Calculated properties

## Hf2Ag in I4/mmm, no. 139
DFT (PBEsol) results
remark: doubtful
cell volume per atom: 20 A^3/atom

## TiVFe2 in P4/mmm, no. 123, uniaxial strain ∥ [001]: +3.6%
DFT (PBEsol) results
average transverse strain: -1.152 %